Simulation summary

At the r2SCAN+rVV10 level, In8Al4SbAs11 (P1) shows an enthalpy of formation of -0.4 eV atom⁻¹. According to DFT-r2SCAN, NaZr2Ta4Bi2 (#139) has an enthalpy of formation of -0.1 eV atom⁻¹.